DFT results

compound; symmetry; method; remark; result
Ba2 In1 Nb1 O6; Fm-3m; DFT-r2SCAN; -; atomic volume 14.4 Å³/atom
Cl1 N1 Sr2; Fd-3m; OFR2; -; effective mass of electrons 0.49 m₀
UPdPt4; F-43m; DFT-PBEsol; -; formation energy per atom -0.53 eV atom⁻¹
Mn2 Sc1 Sn2; I4/mmm; DFT-PBEsol; not the ground state; "electronic density of states near the Fermi level (within about 0.2 eV) 0.751 states/eV per atom; spin polarization ratio near the Fermi energy -12.18 %; max. atomic spin moment ms 2.515 μB; magnetocrystalline anisotropy energy (MAE, easy axis positive) 0.202 meV per atom; K_MCA (> 0 for an easy axis) 1.727 MJ/m³; element-resolved orbital moment for the most magnetic element 0.013 μB"